Calculated properties

- parallel bilayer of Bi2SeTe2 with its upper layer shifted 1/6 of the cell's long diagonal from AbCaB BcAbC stacking, sites lettered from the bottom, anions in capitals, AbCaB CaBcA is at 1/3: r2SCAN+rVV10 (remark: not checked against measurements) energy relative to AbCaB CaBcA stacking 79.43 meV per unit cell, interlayer spacing between the facing atomic planes 3.677 Å
- parallel bilayer of Sb2Te3 in AbCaB AbCaB stacking, atomic planes listed from the bottom, A/B/C for anions and a/b/c for cations: HSE06-D3(BJ) on r2SCAN+rVV10 geometries (remark: not checked against measurements; sensitive to the layer spacing, which this method didn't relax) energy relative to AbCaB CaBcA stacking 69.11 meV per unit cell